{"formula": "Hf2SnC MAX phase", "sg": "P63/mmc", "xc": "r2SCAN meta-GGA", "unscreened plasma frequency [eV]": 5.20, "v_F,rms [×10⁵ m/s]": 6.91, "ρλ [×10⁻¹⁶ Ω m²]": 14.0, "smallest principal plasma frequency [eV]": 3.62, "plasma frequency along the direction where it is highest [eV]": 5.83, "ρλ along the most favorable axis [×10⁻¹⁶ Ω m²]": 11.8}
{"formula": "BaGdCuSe2S", "sg": "Cmcm", "xc": "r2SCAN+rVV10 shifted to the HSE06 gap", "static refractive index n(0)": 2.54, "ε_inf": 6.48, "refractive index n (λ = 589 nm)": 2.74, "long-wavelength refractive-index anisotropy": 0.068, "Δn(589 nm)": 0.076, "threshold energy for direct absorption of 1 per micrometer [eV]": 2.55}
{"formula": "trigonal RbScPuCl₆", "sg": "P3̄1c, #163", "xc": "r2SCAN+rVV10", "m_h (∥ ab) [mₑ]": 22}
{"formula": "trigonal Rb₂Pb₂Si₂O₇", "sg": "P3̄m1, #164", "xc": "r2SCAN meta-GGA", "Rb 4p electron count per atom (filled states)": 6.0, "normalized first moment of the occupied Rb 4p projected density of states about the VBM [eV]": -8.71, "Pb 6s electron count per atom (filled states)": 1.6, "normalized first moment of the occupied Pb 6s projected density of states about the VBM [eV]": -5.22, "Pb 6p electron count per atom (filled states)": 1.2, "normalized first moment of the occupied Pb 6p projected density of states about the VBM [eV]": -2.36}
{"formula": "cubic La₁₂Ni₆Ag", "sg": "Im3̄, #204", "xc": "r2SCAN meta-GGA", "E_f [eV/atom]": -0.23}
{"formula": "FeSc2S4", "sg": "Fd-3m", "xc": "r2SCAN meta-GGA", "principal component of the electric field gradient at the sulfur site [×10²¹ V/m²]": 3.55, "η of the EFG at S": 0.18, "magnitude of C_Q(S) [MHz]": 5.96, "frequency of the uppermost S NQR line [MHz]": 3.00}
{"formula": "tetragonal Ca₂Mg", "sg": "I4/mmm, #139", "xc": "r2SCAN meta-GGA", "unscreened plasma frequency [eV]": 4.92, "v_F,rms [×10⁵ m/s]": 6.13, "ρλ [×10⁻¹⁶ Ω m²]": 13.3, "smallest principal plasma frequency [eV]": 4.90, "plasma frequency along the direction where it is highest [eV]": 4.96, "ρλ along the most favorable axis [×10⁻¹⁶ Ω m²]": 13.1}
{"formula": "triclinic MoSe₄At", "sg": "P1̄, #2", "xc": "r2SCAN+rVV10", "Mo 4d electron count per atom (filled states)": 5.1, "normalized first moment of the occupied Mo 4d projected density of states about the VBM [eV]": -2.89, "Se 4p electron count per atom (filled states)": 4.1, "normalized first moment of the occupied Se 4p projected density of states about the VBM [eV]": -3.33, "At 6p electron count per atom (filled states)": 5.2, "normalized first moment of the occupied At 6p projected density of states about the VBM [eV]": -1.12}